Within DFT (r2SCAN), Rh2KO4 (Pm, No. 6) is found to have a formation energy from the elements of -1.16 eV atom⁻¹.

Within DFT (r2SCAN), Mg2BaP2 (P-3m1, No. 164) is found to have a formation energy from the elements of -1.13 eV atom⁻¹.

Within DFT (r2SCAN), NaSi2BO6 (I-4, No. 82) is found to have a formation energy from the elements of -2.75 eV atom⁻¹.

Ni2LiH2 (P-3m1, No. 164) was studied in DFT (PBEsol), where its formation energy from the elements equals -0.23 eV atom⁻¹.

Fe2CuLi6O10 (P-1, No. 2) was studied in r2SCAN+U, where its formation energy from the elements equals -1.55 eV atom⁻¹.

Within r2SCANh, AlCuGeSe4 (I-4, No. 82) is found to have a formation energy from the elements of -0.61 eV atom⁻¹.

Within r2SCAN+rVV10, TaCsSe5 (C2, No. 5) is found to have a formation energy from the elements of -0.79 eV atom⁻¹.

When Na2SO3 (P-3) is measured, the formation enthalpy is -1100.8 kJ/mol (298 K). Na2SO3 (P-3, No. 147) was studied in hybrid DFT (HSE06), where its formation energy from the elements equals -1.71 eV atom⁻¹.

Within DFT (r2SCAN), Tm2NiGe6 (Amm2) is found to have a formation energy from the elements of -0.52 eV atom⁻¹.

Hg2As2PI (C2/c, No. 15) was studied in r2SCAN+rVV10, where its formation energy from the elements equals -0.13 eV atom⁻¹.

ScEu2SbO6 (C2/m, No. 12) was studied in DFT (r2SCAN), where its formation energy from the elements equals -2.92 eV atom⁻¹.

Within HSEsol, Zn2SeS (I-42d) is found to have a formation energy from the elements of -0.91 eV atom⁻¹.

Fe3Ti2Sb2 (R3m, No. 160) was studied in DFT (r2SCAN), where its formation energy from the elements equals -0.22 eV atom⁻¹.

Within DFT (r2SCAN), ZrRhSb (F-43m) is found to have a formation energy from the elements of -1.13 eV atom⁻¹.

Within DFT (PBE), SnNiTa (F-43m, No. 216) is found to have a formation energy from the elements of -0.07 eV atom⁻¹.

Within DFT (r2SCAN), VFe5Si2 (P4/mmm) is found to have a formation energy from the elements of -0.27 eV atom⁻¹.